Q: What does DFT-PBE give for Se5TaV [Pm, #6]?
A: The Se-site bond distance averaged over the first neighbor shell is 2.536 Å.

Q: What does PBE+D3(BJ) give for BiSbSe3 [Cm, #8]?
A: The Se-site bond distance averaged over the first neighbor shell is 2.900 Å.

Q: What does DFT-PBEsol give for Pb2TeSe5 [C2/c]?
A: The Se-site bond distance averaged over the first neighbor shell is 2.634 Å.

Q: What does rev-vdW-DF2 give for PtSbSe3 [C2/m]?
A: The Se-site bond distance averaged over the first neighbor shell is 2.790 Å.

Q: What does DFT-PBE give for Sn3SiSe8 [Immm] (remark: doubtful: the result may have an error that comes from the set-up or the analysis)?
A: The Se-site bond distance averaged over the first neighbor shell is 2.635 Å.

Task: estimate the DFT-PBE result for Nb2Se5 [C2/m, #12].
Answer: Se-site bond distance averaged over the first neighbor shell 2.455 Å

Task: estimate the rVV10 result for SiSeBr2 [C2/m].
Answer: Se-site bond distance averaged over the first neighbor shell 2.263 Å

Task: estimate the DFT-PBE result for NbSe5Ta [Cm, #8].
Answer: Se-site bond distance averaged over the first neighbor shell 2.482 Å